the homogeneous gas-phase step Rh(Me-amd)(CO)<sub>2</sub> + Cl ⟶ Rh(CH<sub>3</sub>NC(CH<sub>3</sub>)NCH<sub>2</sub>)(CO)<sub>2</sub> + HCl, with Me-amd = N,N'-dimethylacetamidinate (Me-amd: N,N'-dimethylacetamidinate) was studied in PW6B95-D3(BJ)//ωB97X-D3(BJ) (remark: the same calculation in ωB97M-V missed its lab check on activation energies), where its enthalpy of activation at 298 K (doublet pathway, from separated reactants) equals -76.9 kJ mol⁻¹.